We ran r2SCAN meta-GGA on AgIn3Sn2S8 (R3m, no. 160) (remark: doubtful: the average over energy may be far from the value at the Fermi level itself, and can even change the other way) and found that its electronic density of states near the Fermi level (within about 0.4 eV) is 0.082 states/eV per atom.
When BiAl3O6 (C2, no. 5) is calculated with DFT (PBEsol), the relative permittivity εr (electronic contribution, averaged over directions) is 3.377 and the orientationally averaged refractive index in the long-wavelength limit is 1.838.
We ran vdW-DF2 on a neutral Sc vacancy (site 2 of 3) in MgSc5Pt4 (P4/mmm) (40-atom cell) (remark: doubtful: a label or description may not fit the structure that was computed) and found that its electronic density of states near the Fermi level (within about 0.4 eV) is 0.792 states/eV per atom.
We ran MACE-MPA-0 (machine-learned potential) on V_Hf^0 (next to 12 Co, 3 Cr and 1 Hf) in Hf3CrCo8 (R3m, no. 160) (36-atom cell, from the pure elements) and found that its formation energy E_f is 3.60 eV.
When the (110) TiNiZnIn surface (F-43m, no. 216) (6.6 Å film) is calculated with MVS, the electron work function is 4.61 eV.
We ran MACE-MPA-0 (machine-learned potential) on YScO2 (R-3m) and found that its atomic volume is 17.3 Å3/atom.
We ran r2SCAN meta-GGA on V_Ti^0 (site 3 of 4) in ZrNbTi6Si8 (P2/m, no. 10) (32-atom cell) and found that its electronic density of states near the Fermi level (within about 0.4 eV) is 0.559 states/eV per atom.
We ran HSE06 hybrid DFT on Ge8Sn4SeSTe10 (Cm, no. 8) (remark: doubtful: it includes the strain energy of another functional's geometry) and found that its ΔH_mix relative to Ge4Sn2SeTe5 (P3m1) and Ge4Sn2STe5 (P3m1) is -0.166 meV per atom.
We ran PBEsol+SOC on Fe_Si in tetragonal SiS2 (I-42d, no. 122) (1 in 8) and found that its calculated widest gap in the density of states around EF is 1.460 eV and its calculated electronic gap between occupied and empty levels is 0.372 eV.
When InGa2BP4 (Amm2, no. 38) is calculated with SevenNet-l3i5 (machine-learned potential), the atomic volume is 19.5 Å3/atom.
We ran HSE06 hybrid DFT on La4Zn2O (I4/mmm, no. 139) (remark: doubtful: it includes the strain energy of another functional's geometry) and found that its heat of formation is -0.99 eV per atom.
When As_S in ordered CuGa0.5Al0.5S2 (I-42m, no. 121) (1 in 16) is calculated with r2SCAN meta-GGA, the lattice parameter a is 5.258 Å, the length of lattice vector c is 10.79 Å, the mean distance between the dopant and its 4 nearest neighbours is 2.357 Å and the per-atom volume change ΔV/V0 is 1.108 %.
When K substituting for Sr in Sr2H3NO6 (P-62m) (1 in 4) is calculated with HLE17, the net spin magnetization integrated over the cell is 1.01 μB and the maximum site-projected spin moment is 0.141 μB.
We ran r2SCAN meta-GGA on Zr2VN2 (C2/m, no. 12) and found that its electronic density of states near the Fermi level (within about 0.2 eV) is 0.391 states/eV per atom.
We ran HSE06 hybrid DFT on LiAs (P21/c) and found that its calculated VBM–CBM gap is 0.93 eV.
We ran WC on Ti3Te (Pm-3n) and found that its electronic density of states near the Fermi level (within about 0.4 eV) is 1.385 states/eV per atom.